Calculated properties

Formula & Symmetry & Case & Theory & r2SCAN+G0W0 band gap with SOC [eV] & CBM spin splitting (G0W0+SOC, r²SCAN starting point) [eV] & r2SCAN+G0W0+SOC separation between the conduction band edge and the lowest unoccupied d state [eV] \\
\hline
CrF3 & R-3c & start: r²SCAN & spin-polarised G₀W₀@r2SCAN (with r2SCAN+U's spin-orbit coupling added) & 5.92 & 0.00 & 0.00 \\
MnSn2O6 & P42/mnm & start: r²SCAN & spin-polarised G₀W₀@r2SCAN (with r2SCAN+U's spin-orbit coupling added) & 2.98 & 0.31 & 0.00 \\